DFT results

solid HfF4 (C2/c), etch reaction HfF4(s) + 2 Htfac(g) → HfF2(tfac)2(g) + 2 HF(g) (tfac = trifluoroacetylacetonate) by RPBE//r2SCAN+rVV10 (remark: only r2SCAN+rVV10 has a lab check's verdict) => total reaction energy per atom removed 0.80 eV
fluorinated (-111)-oriented slab of monoclinic HfO2 with 18.3 × 10¹⁴ fluorine atoms per cm², reaction Hf* + 4 F* + NMe3(g) → Hf vacancy + HfF4(NMe3)(g) at a top Hf atom (originally bonded to 6 F; already out on the surface, 6.3 Å from its lattice site), in a rebuilt form of the surface, 1.31 nm² cell by r2SCAN+rVV10 (remark: not checked against measurements; the surface has many rebuilt forms, and lower ones may exist; the surface is metastable, as it has a lower form) => total reaction energy per atom removed 1.29 eV
solid CuCl (F-43m), etch reaction CuCl(s) + Htfac(g) → Cu(tfac)(g) + HCl(g) (tfac = trifluoroacetylacetonate) by ωB97M-V//r2SCAN+rVV10 (remark: only r2SCAN+rVV10 has a lab check's verdict) => total reaction energy per atom removed 2.51 eV
(-111) surface of HfF4, reaction Hf* + 4 F* + CH3OH(g) → Hf vacancy + HfF3(OCH3)(g) + HF(g) at a top Hf atom (originally bonded to 6 F), 1.78 nm² cell by rev-vdW-DF2//r2SCAN+rVV10 (remark: r2SCAN+rVV10 missed its lab check on which materials etch) => total reaction energy per atom removed 2.68 eV
bulk MgF2 (P42/mnm), etch reaction MgF2(s) + CH3COOH(g) → MgF(CH3COO)(g) + HF(g) by HSE06-D3(BJ)//r2SCAN+rVV10 (remark: only r2SCAN+rVV10 has a lab check's verdict) => total reaction energy per atom removed 3.74 eV
solid LaCl3 (P63/m), etch reaction LaCl3(s) + H2(g) → LaHCl2(g) + HCl(g) by HSE06-D3(BJ)//r2SCAN+rVV10 (remark: only r2SCAN+rVV10 has a lab check's verdict) => total reaction energy per atom removed 6.03 eV
(101) facet of anatase TiO2, fluorinated with 10.3 F per nm², reaction Ti* + 4 F* + 3 SiH4(g) → Ti vacancy + TiH3F(g) + 3 SiH3F(g) at a top Ti atom (originally bonded to 4 O and 2 F), 1.16 nm² cell by HSE06-D3(BJ)//r2SCAN+rVV10 (remark: r2SCAN+rVV10 missed its lab check on which materials etch) => total reaction energy per atom removed 6.72 eV
amorphous SiO2 with 1.4 free OH per nm², reaction Si* + 4 iPrOH(g) → Si vacancy holding 4 H + Si(OiPr)4(g) at a top Si atom (originally bonded to 4 O), 1.45 nm² cell by rev-vdW-DF2//r2SCAN+rVV10 (remark: r2SCAN+rVV10 missed its lab check on which materials etch; a state may be metastable; another Si also takes a fifth neighbour, which the equation doesn't show; one patch of a glass that a learned potential made; the site is in a strained three-membered ring; the surface is metastable, as it has a lower form) => total reaction energy per atom removed -2.49 eV
(111) surface of SrF2, reaction Sr* + 2 F* + 2 HNMe2(g) → Sr vacancy + Sr(NMe2)2(g) + 2 HF(g) at a top Sr atom (originally bonded to 7 F), 1.29 nm² cell by rev-vdW-DF2//r2SCAN+rVV10 (remark: r2SCAN+rVV10 missed its lab check on which materials etch) => total reaction energy per atom removed 9.52 eV
GaF3(01-12) surface at a six-coordinate site, reaction Ga* + 3 F* + 3 C2H6(g) → Ga vacancy + Ga(C2H5)3(g) + 3 HF(g) at a top Ga atom (originally bonded to 6 F), 2.01 nm² cell by HSE06-D3(BJ)//r2SCAN+rVV10 (remark: r2SCAN+rVV10 missed its lab check on which materials etch) => total reaction energy per atom removed 7.00 eV
(01-12) surface of InF3, reaction In* + 3 F* + 2 N2H4(g) → In vacancy + InF3(N2H4)2(g) at a top In atom (originally bonded to 6 F), 1.17 nm² cell by RPBE//r2SCAN+rVV10 (remark: not checked against measurements) => total reaction energy per atom removed 1.33 eV
Co(0001) with an adatom, reaction Co* + 2 Hhfac(g) → Co(hfac)2(g) + H2(g) at the added Co atom (originally bonded to 3 Co), 1.31 nm² cell by RPBE//r2SCAN+rVV10 (remark: not checked against measurements; another spin state is close in energy) => total reaction energy per atom removed -0.23 eV